transition-state theory on RPBE with PBEsol's prefactor gives an isolated Mn adatom at the B-type step (triangular microfacet) on Pd(111) (remark: the same calculation in r2SCAN+rVV10 missed its lab check on barriers; the slab's magnetism may be an artefact; only a scale, as the barrier is under 3 kT) a rate per path of hopping on the terrace (250 °C) of 2.2e+11 s⁻¹ and a rate per path of hopping on the terrace (400 °C) of 3.7e+11 s⁻¹.